amorphous In-Ga-Zn oxide (In:Ga:Zn = 2:3:1), O atom (bonded to 2 In, 1 Ga and 1 Zn; 3.45 Å from the defect) at interstitial H (charge -1; as H on metal; nearest metals In at 1.8 Å, In at 2.1 Å, Ga at 2.7 Å, Ga at 2.8 Å and In at 3.2 Å) by HSE06 on r2SCAN geometries (remark: such values missed their lab check; a learned potential made the glass; the structure isn't a minimum in HSE06; usually not the lowest form at this charge; includes a lasting rearrangement of the glass) => ¹⁷O C_Q 3.52 MHz